Simulation summary

Ga2CuMg8 [C2/m] / r2SCAN meta-GGA / elastic stiffness C11: 78.4 GPa / elastic stiffness C12: 29.4 GPa / elastic stiffness C13: 29.6 GPa / elastic stiffness C22: 93.1 GPa / elastic stiffness C23: 37.3 GPa / elastic stiffness C33: 79.0 GPa
Co3Ti4 [R-3] / r2SCAN meta-GGA / worst-axis ρ_0λ: 19.5 ×10⁻¹⁶ Ω m² / current spin polarization: 5 %
MnNiZn2 [Fm-3m] / r2SCAN meta-GGA / minimum Mn–Zn interatomic distance: 2.54 Å / minimum Ni–Zn interatomic distance: 2.54 Å
Pd4Hf3 [R-3] / r2SCAN meta-GGA / main component V_zz of the EFG tensor at Hf: -6.14 ×10²¹ V/m² / η of the EFG at Hf: 0.17 / unsigned quadrupole coupling constant (QCC) of Hf: 500 MHz / max. NQR freq. (Hf): 107 MHz